Simulation summary

trigonal HgSeTe₂Zn₂ [P3m1], (112̄0) surface plane, 4.3 Å thick film by DFT-PBEsol → electron affinity (EA) 3.49 eV
rhombohedral BiInSe₃ [R3m], 2D sheet, 2-layer slab by HSE06@PBE (remark: doubtful) → electron affinity (EA) 4.99 eV
orthorhombic CGeSi₂ [Pmn2₁], (1 0 0) surface plane, 8.4 Å thick film by DFT-PBEsol → electron affinity (EA) 4.45 eV
monoclinic GeO₄Si [P2₁/c], (0 0 1) surface plane, 9.4 Å thick film by HSE06@PBE → electron affinity (EA) 4.04 eV
monoclinic Pb₄S₂SeTe [C2/m], (1 0 0) surface plane, 14.1 Å thick film by HSE06@PBE → electron affinity (EA) 4.01 eV
rhombohedral AlO₃Y [R3̄c], (112̄0) surface plane, 5.3 Å thick film by DFT-r2SCAN → electron affinity (EA) 1.93 eV
tetragonal Ga₂InP₃ [I4̄m2], (1 0 0) surface plane, 5.9 Å thick film by DFT (LDA) → electron affinity (EA) 5.17 eV
rhombohedral CGePbSi [R3m], (112̄0) surface plane, 3.8 Å thick film by DFT (LDA) → electron affinity (EA) 4.14 eV